Simulation summary

GGA-PBEsol predicts that Al3 Co1 Ni1 Rh2 Ti1 [Amm2] (remark: doubtful: the cell and its end members may not have kept one structure) has a ΔH_mix relative to Rh₂CoNiAl₄ (P4/mmm) and Rh₂CoNiTi₄ (P4/mmm) of -25.27 meV atom⁻¹.